Calculated properties

According to DFT (r2SCAN), a regular Si atom (as a self-trapping site) near the interface of SiO2 on Si3N4 (5.4 Å from interface 1 in a-Si3N4, coordinated by 4 N) (remark: one site in one model; shallow levels aren't counted; the carrier is trapped on other atoms nearby) has a stable defect charge at EF − EV = 0, with EV that of a-Si3N4 of 0.00 e and a stable charge state at the CBM of amorphous Si3N4 of -2 e.